Computed values

Sc4Cu4Al4In3Sn [Immm] by MACE-MPA-0 (machine-learned potential) → transverse elastic wave velocity in the polycrystal 2.868 km/s, Debye temperature from elastic wave velocities 361.6 K
SrPb2Sn3Se9 [C2] by MACE-MPA-0 (machine-learned potential) (remark: doubtful: it relaxed to a cell whose proportions differ from the given one's by over 8%) → transverse elastic wave velocity in the polycrystal 0.880 km/s, Debye temperature from elastic wave velocities 92.10 K
MgZn3Ag2F10 [Cm] by GGA-PBEsol → transverse elastic wave velocity in the polycrystal 2.007 km/s, Debye temperature from elastic wave velocities 287.9 K
OsRuRh8 [P2/m] by HSE → transverse elastic wave velocity in the polycrystal 3.734 km/s, Debye temperature from elastic wave velocities 518.2 K
LaAuAl5Ga [P4mm] by PET-OMAD-S (machine-learned potential) → transverse elastic wave velocity in the polycrystal 2.289 km/s, Debye temperature from elastic wave velocities 284.7 K
MnNi3Ga2 [P-3m1] by r²SCAN → transverse elastic wave velocity in the polycrystal 2.210 km/s, Debye temperature from elastic wave velocities 324.4 K
NaAg5As2S8 [Pm] by PET-OMAD-S (machine-learned potential) → transverse elastic wave velocity in the polycrystal 1.643 km/s, Debye temperature from elastic wave velocities 195.9 K
HfTi7Ta4Fe4 [C2/m] by MACE-MPA-0 (machine-learned potential) → transverse elastic wave velocity in the polycrystal 2.249 km/s, Debye temperature from elastic wave velocities 300.1 K